harmonic transition-state theory on r2SCAN+rVV10//rev-vdW-DF2 gives the reaction Mo(C6H6)2* → Mo(cyclo[CCHCHCHCHCH])(C6H6)* + H* on Mo/Si-terminated tetragonal MoSi2(110) (remark: the same calculation in rev-vdW-DF2 missed its lab check on barriers) a log10 of the rate constant of the forward reaction in s⁻¹ at 200 °C of 9.3, a log10 of the rate constant of the forward reaction in s⁻¹ at 300 °C of 9.9, a log10 of the rate constant of the forward reaction in s⁻¹ at 400 °C of 10.3, a base-10 logarithm of the per-site reverse rate constant in s⁻¹ at 300 °C and unit coverages of -7.6 and a log10 of the reactive sticking probability at 300 °C of 0.0.
harmonic transition-state theory on optB88-vdW//rev-vdW-DF2 predicts that the reaction HCHO* → CH2* + O* on Mo(110) precovered with 10.7 O per nm² (1.12 nm² cell) (remark: the same calculation in rev-vdW-DF2 missed its lab check on clean surfaces' barriers; the layer has a lower arrangement that the search missed) has a log10 of the rate constant of the forward reaction in s⁻¹ at 200 °C of 4.5, a log10 of the rate constant of the forward reaction in s⁻¹ at 300 °C of 6.1 and a log10 of the rate constant of the forward reaction in s⁻¹ at 400 °C of 7.1.
harmonic transition-state theory on r2SCAN+rVV10//rev-vdW-DF2 gives the dissociation of adsorbed AlI₃ into adsorbed AlI₂ and I on Al/Sc-terminated Al₃Sc(111) with 8.6 preadsorbed Cl atoms per nm² (in-plane cell area 1.16 nm²) (remark: the same calculation in rev-vdW-DF2 missed its lab check on clean surfaces' barriers; the saddle has no imaginary mode on a rigid slab; may be too fast, as any rise to the separated fragments isn't counted) a log10 of the rate constant of the forward reaction in s⁻¹ at 200 °C of 0.9, a log10 of the rate constant of the forward reaction in s⁻¹ at 300 °C of 2.9 and a log10 of the rate constant of the forward reaction in s⁻¹ at 400 °C of 4.3.
harmonic transition-state theory on r2SCAN+rVV10//rev-vdW-DF2 gives the reaction Cu(P(CH3)3)(Cp)* → Cu(P(CH3)3)* + (Cp)* on Al-terminated θ-CuAl2(001) precovered with 2.7 CH3CH(CH2)CH3 per nm² (in-plane cell area 1.83 nm²) (remark: the same calculation in rev-vdW-DF2 missed its lab check on clean surfaces' barriers; the surface itself rearranges; a bond is so stretched that an adsorbate may be little more than its pieces; the layer rearranges into a higher form than its reference, and a lower one may exist; the saddle has no imaginary mode on a rigid slab; the search may have missed a lower arrangement of the layer; may be too fast, as any rise to the separated fragments isn't counted) a log10 of the rate constant of the forward reaction in s⁻¹ at 200 °C of 9.5, a log10 of the rate constant of the forward reaction in s⁻¹ at 300 °C of 10.0 and a log10 of the rate constant of the forward reaction in s⁻¹ at 400 °C of 10.4.
harmonic transition-state theory on rev-vdW-DF2 gives the reaction (Cp)* → cyclo[CCHCHCHCH]* + H* on Al-terminated D023-ZrAl3(110) (remark: this method missed its lab check on barriers) a log10 of the rate constant of the forward reaction in s⁻¹ at 200 °C of 1.5, a log10 of the rate constant of the forward reaction in s⁻¹ at 300 °C of 3.5, a log10 of the rate constant of the forward reaction in s⁻¹ at 400 °C of 4.9 and a base-10 logarithm of the per-site reverse rate constant in s⁻¹ at 300 °C and unit coverages of 4.9.
harmonic transition-state theory on r2SCAN+rVV10//rev-vdW-DF2 gives the reaction Ta(N(CH3)2)5* + H* → Ta(N(CH3)2)4* + HN(CH3)2* on N-terminated ε-TaN(10-11) (remark: the same calculation in rev-vdW-DF2 missed its lab check on barriers; the barrier may be far too high, as the path may not begin at the reactant's lowest pose; only an estimate, as no saddle converged) a log10(kf/s⁻¹) at 200 °C, per site at unit coverages of -5.7, a log10(kf/s⁻¹) at 300 °C, per site at unit coverages of -2.2, a log10(kf/s⁻¹) at 400 °C, per site at unit coverages of 0.2 and a base-10 logarithm of the per-site reverse rate constant in s⁻¹ at 300 °C and unit coverages of -15.9.
harmonic transition-state theory on r2SCAN+rVV10//rev-vdW-DF2 predicts that the reaction CHCCHCCHO* → CHCCHCCH* + O* on Rh(100) (remark: the same calculation in rev-vdW-DF2 missed its lab check on barriers) has a log10 of the rate constant of the forward reaction in s⁻¹ at 200 °C of 0.5, a log10 of the rate constant of the forward reaction in s⁻¹ at 300 °C of 2.7, a log10 of the rate constant of the forward reaction in s⁻¹ at 400 °C of 4.3 and a base-10 logarithm of the per-site reverse rate constant in s⁻¹ at 300 °C and unit coverages of 3.2.
harmonic transition-state theory on r2SCAN+rVV10//rev-vdW-DF2 predicts that the AlCl₃* → AlCl₂* + Cl* step on the (001) face of Al/Cu-terminated η2-CuAl, indexed with b < c < a (remark: the same calculation in rev-vdW-DF2 missed its lab check on barriers) has a log10 of the rate constant of the forward reaction in s⁻¹ at 200 °C of 4.9, a log10 of the rate constant of the forward reaction in s⁻¹ at 300 °C of 6.3, a log10 of the rate constant of the forward reaction in s⁻¹ at 400 °C of 7.2, a base-10 logarithm of the per-site reverse rate constant in s⁻¹ at 300 °C and unit coverages of 8.3 and a log10 of the reactive sticking probability at 300 °C of 0.0.
harmonic transition-state theory on rev-vdW-DF2 predicts that the reaction IrH(CO)4* → Ir(CO)4* + H* on Ir(111) precovered with 5.8 CO per nm² (1.03 nm² cell) (remark: this method missed its lab check on clean surfaces' barriers; the layer rearranges into a higher form than its reference, and a lower one may exist; an adsorbed state may be short-lived; it may split as it lands; only an estimate, as no saddle converged; may be too fast, as any rise to the separated fragments isn't counted) has a log10 of the rate constant of the forward reaction in s⁻¹ at 200 °C of 11.8, a log10 of the rate constant of the forward reaction in s⁻¹ at 300 °C of 12.1 and a log10 of the rate constant of the forward reaction in s⁻¹ at 400 °C of 12.4.
harmonic transition-state theory on RPBE//rev-vdW-DF2 gives the reaction Ru(PhEt)(chd)* → Ru(PhEt)* + chd* on Ru(10-15) precovered with 5.9 O per nm² (1.69 nm² cell, PhEt: ethylbenzene, chd: 1,3-cyclohexadiene) (remark: a bond is so stretched that an adsorbate may be little more than its pieces; the layer rearranges into a higher form than its reference, and a lower one may exist; the barrier may be far too high, as the path may not begin at the reactant's lowest pose; the search may have missed a lower arrangement of the layer; only an estimate, as no saddle converged; may be too fast, as any rise to the separated fragments isn't counted; the reactant is unbound in this method, so this means little) a log10 of the rate constant of the forward reaction in s⁻¹ at 200 °C of 13.0, a log10 of the rate constant of the forward reaction in s⁻¹ at 300 °C of 13.1 and a log10 of the rate constant of the forward reaction in s⁻¹ at 400 °C of 13.1.
harmonic transition-state theory on rev-vdW-DF2 predicts that cleavage of hydrogen from surface-bound CH₃CH₂CH₂, with CH₃CHCH₂ and H both staying adsorbed, on Mo₅Si₃(110) terminated by silicon (remark: this method missed its lab check on barriers) has a log10 of the rate constant of the forward reaction in s⁻¹ at 200 °C of 2.0, a log10 of the rate constant of the forward reaction in s⁻¹ at 300 °C of 3.8, a log10 of the rate constant of the forward reaction in s⁻¹ at 400 °C of 5.2 and a base-10 logarithm of the per-site reverse rate constant in s⁻¹ at 300 °C and unit coverages of 0.3.
harmonic transition-state theory on RPBE//rev-vdW-DF2 predicts that Co(CH₃N(CH₃)CH₂CHN(CH₃)CH₃)Cl₂* → CoCl₂* + CH₃N(CH₃)CH₂CHN(CH₃)CH₃* on the Si-terminated CoSi₂(111) surface (remark: a bond is so stretched that an adsorbate may be little more than its pieces) has a log10 of the rate constant of the forward reaction in s⁻¹ at 200 °C of 13.0, a log10 of the rate constant of the forward reaction in s⁻¹ at 300 °C of 13.1 and a log10 of the rate constant of the forward reaction in s⁻¹ at 400 °C of 13.1.
harmonic transition-state theory on rev-vdW-DF2 gives RuO₄(ad) → RuO₃(ad) + O(ad) on RuSi(110) (CsCl prototype, Ru/Si-terminated) with N(CH₃)₂ precoverage 4.1 nm⁻² (in-plane cell area 0.97 nm²) (remark: this method missed its lab check on clean surfaces' barriers; the surface itself rearranges; the layer rearranges into a higher form than its reference, and a lower one may exist; an adsorbed state may be short-lived; only an estimate, as no saddle converged; may be too fast, as any rise to the separated fragments isn't counted) a log10 of the rate constant of the forward reaction in s⁻¹ at 200 °C of 1.9, a log10 of the rate constant of the forward reaction in s⁻¹ at 300 °C of 3.9 and a log10 of the rate constant of the forward reaction in s⁻¹ at 400 °C of 5.3.
harmonic transition-state theory on r2SCAN+rVV10//rev-vdW-DF2 gives CH₃CH₂C* dissociation to CH₃CHC* + H* on the Ti₅Si₃(0001) surface exposing both Si and Ti (remark: the same calculation in rev-vdW-DF2 missed its lab check on barriers; run without spin, with rev-vdW-DF2's change with spin added; the program warned about an electronic state; the barrier may be too low, as DFT didn't follow the whole path) a log10 of the rate constant of the forward reaction in s⁻¹ at 200 °C of 5.4, a log10 of the rate constant of the forward reaction in s⁻¹ at 300 °C of 6.7, a log10 of the rate constant of the forward reaction in s⁻¹ at 400 °C of 7.7 and a base-10 logarithm of the per-site reverse rate constant in s⁻¹ at 300 °C and unit coverages of -1.7.
harmonic transition-state theory on rev-vdW-DF2 predicts that *Ta(CH₃)₃Cl₂ decomposition to *Ta(CH₃)₂Cl₂ + *CH₃ over the Al-terminated (110) facet of Al₃Ta already covered by 17.2 H adatoms per nm² (in-plane cell area 1.4 nm²) (remark: this method missed its lab check on clean surfaces' barriers; the surface itself rearranges; the layer rearranges into a higher form than its reference, and a lower one may exist; the search may have missed a lower arrangement of the layer; may include a further rebuilding of the surface; only an estimate, as no saddle converged; may be too fast, as any rise to the separated fragments isn't counted; DFT didn't follow the whole path) has a log10 of the rate constant of the forward reaction in s⁻¹ at 200 °C of 2.0, a log10 of the rate constant of the forward reaction in s⁻¹ at 300 °C of 3.8 and a log10 of the rate constant of the forward reaction in s⁻¹ at 400 °C of 5.1.
harmonic transition-state theory on optB88-vdW//rev-vdW-DF2 predicts that the reaction Ru(dmbd)(CO)3* → Ru(CO)3* + dmbd* on Al/Ru-terminated RuAl(110) (dmbd: 2,3-dimethylbutadiene) (remark: the same calculation in rev-vdW-DF2 missed its lab check on barriers; only an estimate, as no saddle converged) has a log10 of the rate constant of the forward reaction in s⁻¹ at 200 °C of 1.5, a log10 of the rate constant of the forward reaction in s⁻¹ at 300 °C of 3.7, a log10 of the rate constant of the forward reaction in s⁻¹ at 400 °C of 5.3, a base-10 logarithm of the per-site reverse rate constant in s⁻¹ at 300 °C and unit coverages of -6.7 and a log10 of the reactive sticking probability at 300 °C of 0.0.
harmonic transition-state theory on RPBE//rev-vdW-DF2 predicts that the reaction Zr(cyclo[CCHCHCHCH])CpCl2* → ZrCpCl2* + cyclo[CCHCHCHCH]* on Si-terminated ZrSi2(021) (axes c < a < b) (remark: the saddle has no imaginary mode on a rigid slab; the barrier may be too low, as DFT didn't follow the whole path; DFT didn't follow the whole path) has a log10 of the rate constant of the forward reaction in s⁻¹ at 200 °C of -2.2, a log10 of the rate constant of the forward reaction in s⁻¹ at 300 °C of 0.5, a log10 of the rate constant of the forward reaction in s⁻¹ at 400 °C of 2.4 and a base-10 logarithm of the per-site reverse rate constant in s⁻¹ at 300 °C and unit coverages of -2.3.
harmonic transition-state theory on rev-vdW-DF2 gives cleavage of hydrogen from surface-bound CH₃OH, with CH₃O and H both staying adsorbed, on NiAl(100) terminated by aluminum (remark: this method missed its lab check on barriers) a log10 of the rate constant of the forward reaction in s⁻¹ at 200 °C of 12.0, a log10 of the rate constant of the forward reaction in s⁻¹ at 300 °C of 12.1, a log10 of the rate constant of the forward reaction in s⁻¹ at 400 °C of 12.3, a base-10 logarithm of the per-site reverse rate constant in s⁻¹ at 300 °C and unit coverages of -1.6 and a log10 of the reactive sticking probability at 300 °C of 0.0.
harmonic transition-state theory on optB88-vdW//rev-vdW-DF2 predicts that the reaction TiI4* + Al* → TiI3* + AlI* on Al-terminated Al3Ti(110) precovered with 17.1 Al per nm² (1.4 nm² cell) (remark: the same calculation in rev-vdW-DF2 missed its lab check on clean surfaces' barriers; an adsorbed state may be short-lived; it may split as it lands; the surface itself rearranges; the layer rearranges into a higher form than its reference, and a lower one may exist; only an estimate, as no saddle converged; may be too fast, as any rise to the separated fragments isn't counted) has a log10(kf/s⁻¹) at 200 °C, per site at unit coverages of 11.9, a log10(kf/s⁻¹) at 300 °C, per site at unit coverages of 12.0 and a log10(kf/s⁻¹) at 400 °C, per site at unit coverages of 12.0.
harmonic transition-state theory on RPBE//rev-vdW-DF2 gives the reaction Ti(N(CH3)2)3(Cp)* → Ti(N(CH3)2)3* + (Cp)* on Si-terminated C54-TiSi2(111) precovered with 3.3 N(CH3)2 per nm² (1.82 nm² cell) (remark: may be too fast, as any rise to the separated fragments isn't counted; the reactant is unbound in this method, so this means little) a log10 of the rate constant of the forward reaction in s⁻¹ at 200 °C of -29.3, a log10 of the rate constant of the forward reaction in s⁻¹ at 300 °C of -22.2 and a log10 of the rate constant of the forward reaction in s⁻¹ at 400 °C of -17.2.